Calculations on Ag2O8Te3 (P-1, No. 2) with HSE06 yield a calculated band gap of 3.51 eV.